Computed values

CaSiF6 (Fm-3m) by DFT (LDA) → E_f -3.77 eV atom⁻¹ [measured: CaSiF6 (tetragonal): formation enthalpy -2824 kJ/mol, or -3.659 eV/atom (298.15 K)]
tetragonal VRuGa (I4mm, No. 107) by HSE03 → density of states N(E) averaged over approximately E_F ± 0.2 eV 0.327 states/eV per atom, average electron speed at the Fermi level 4.060 10⁵ m/s